* Li2HfO3 [C2/m]: PBE density 6.38 g/cm³, energy above competing phases 32 meV/atom, cohesive energy 5.91 eV/atom [experimental value: Li2HfO3 (Cc): density = 6.54 g/cm³ (directly measured, not X-ray density)]
* TiBeB [Pnma]: PBE shear modulus 140.4 GPa, Young's modulus 334 GPa